First-principles data

crystal	space group	system	method	remark	result
Al4PAsSb2	P3m1	(11-20) surface, 6.2 Å film	DFT (LDA)	doubtful: it includes the strain energy of another functional's geometry	surface energy 0.70 J/m²
Ga2S2Te	Cc, No. 9	(010) surface plane, film 13.9 angstroms in thickness	DFT (r2SCAN)	-	ionization potential 5.67 eV
La2FeSnO6	R-3	(11-20) surface, 5.8 Å film	PET-OMat-S (machine-learned potential)	not the ground state	surface energy 0.76 J/m²
MoSn2O6	P4_2/mnm, No. 136	(001) surface plane, film 9.7 angstroms in thickness	DFT-PBEsol	-	net magnetic moment 0.00 μB per atom
Pb7S4Se3	C2/m, No. 12	neutral S_Se center (site 1 of 2), vs. pure elements, 42 atoms/cell	DFT-PBEsol	-	formation energy -0.03 eV
Ti2Sn	I4/mmm	(001) surface, 18.0 Å film	r²SCAN+SOC	-	surface energy 2.75 J/m²
TiCo6Si6	P-31m, No. 162	Ga_Si center (site 1 of 3), 1 in every 18 substituted	TM	doubtful: it includes the strain energy of another functional's geometry	substitution energy 1.04 eV
Sr2Rh4Sn3Sb	P-4m2, No. 115	neutral Vac_Sn center (4-fold site), supercell size: 30 atoms	DFT (r2SCAN)	-	mean outward shift of the defect site's first shell of neighbours -0.018 Å; largest shift of a host atom 0.100 Å
ordered Sb2S0.5Te2.5	Cm, No. 8	2D sheet, 3-layer slab	DFT (LDA)	doubtful: the gap is so narrow that the bands may be crossed or inverted	calculated band gap 0.12 eV
RuPt4NiGe4	Amm2, No. 38	neutral Vac_Ge center (next to 1 Ni and 6 Pt), supercell size: 30 atoms	vdW-DF2	-	density of states within about 0.4 eV of the Fermi level 0.469 states/eV per atom
SrPd4Si	Pmma, No. 51	neutral Vac_Sr center, vs. pure elements, 24 atoms/cell	PET-MAD-S 1.6 (machine-learned potential)	-	formation energy 3.61 eV
AgCu2Al2	P4/mbm, No. 127	neutral Vac_Cu center, vs. pure elements, 40 atoms/cell	hybrid DFT (HSE06)	doubtful: it includes the strain energy of another functional's geometry	formation energy 0.31 eV
MoRuAl4	Cmmm, No. 65	(010) surface plane, film 4.2 angstroms in thickness	vdW-DF-cx	-	calculated band gap 0.00 eV
Ta4Mo3	R-3m, No. 166	neutral Mo_Ta center (site 1 of 2), 28-atom simulation cell, Mo-rich chemical potentials	DFT-PBEsol	-	formation energy -0.49 eV
Nb5Ir4Pd	P4/mmm	(101) surface, 8.4 Å film	hybrid DFT (HSE06)	doubtful: it includes the strain energy of another functional's geometry	surface energy 2.82 J/m²
Dy2CuGa	P4/mmm, No. 123	(110) surface plane, film 4.9 angstroms in thickness	MACE-MPA-0 (machine-learned potential)	not the ground state	surface energy 0.90 J/m²
LaCe5CoSn2	Amm2, No. 38	-	AM05+SOC	doubtful: it includes the strain energy of another functional's geometry	energy of mixing from La6CoSn2 and Ce6CoSn2 in the P-62m structure 15.48 meV/atom
SrPdAuGa2	Cmme	Cd substituting for Pd, 1 in 6	hybrid DFT (HSE06)	-	density of states within about 0.4 eV of the Fermi level 0.411 states/eV per atom
Bi6Se4S2Te3	Cm, No. 8	-	r²SCAN+D3(BJ)	-	formation energy -0.39 eV per atom
NdOI	P4/nmm	-	mBEEF	-	net magnetic moment 1.00 μB per atom
Pt2Si	P31m	Li substituting for Si (9-fold site), 1 in 9	WC	-	density of states within about 0.4 eV of the Fermi level 0.330 states/eV per atom
ordered InSe0.5S0.5	P-6m2, No. 187	P_Se center, 25% P substitution	hybrid DFT (HSE06)	doubtful	net spin moment of the cell 0.125 μB; largest spin moment on one atom 0.030 μB
ordered Rb0.5Li0.5Br	P4/nmm, No. 129	-	PET-OMat-S (machine-learned potential)	doubtful: the cell is unstable against strain in DFT	elastic constant C11 11.62 GPa; elastic constant C12 31.09 GPa; elastic constant C13 4.75 GPa; elastic constant C33 28.04 GPa; elastic constant C44 4.36 GPa
TaPd2Cu	P4/mmm, No. 123	(110) surface plane, film 6.0 angstroms in thickness	DFT (r2SCAN)	-	mean distance to the nearest neighbour 2.654 Å; distance between the film's outermost nuclei 4.003 Å; shortest distance between two atoms 2.594 Å
TaNb2ReS8	Imm2, No. 44	-	hybrid DFT (HSE06)	-	density of states within about 0.4 eV of the Fermi level 0.330 states/eV per atom
CrHfCN	P3m1, No. 156	neutral Vac_Hf center (next to 3 C and 3 N), vs. pure elements, 48 atoms/cell	r²SCAN+rVV10	doubtful: it includes the strain energy of another functional's geometry	formation energy 6.98 eV
VReMoO8	P3m1, No. 156	-	PBEsol+DMFT	-	largest lasting moment of a d shell in the paramagnet 1.796 μB; largest instantaneous moment of a d shell 2.099 μB
Ga3P2As	C2/m, No. 12	neutral Vac_Ga center (next to 1 Ga and 3 P), vs. pure elements, 36 atoms/cell	PBEsol+D3	doubtful: it includes the strain energy of another functional's geometry	formation energy 3.11 eV
Cs2PbSbH	P2_1/m, No. 11	-	PBEsol+D3(BJ)	doubtful: it includes the strain energy of another functional's geometry	formation energy -0.38 eV per atom
CaPtAl4	Cmcm, No. 63	-	r²SCAN+SOC	-	density of states within about 0.4 eV of the Fermi level 0.291 states/eV per atom
Zr4Cu4SiGe3As4	I-42m	-	hybrid DFT (HSE06)	-	calculated band gap 0.00 eV
ZrTa2MoS8	Pmm2, No. 25	-	r²SCAN+D3(BJ)	-	bulk modulus 52 GPa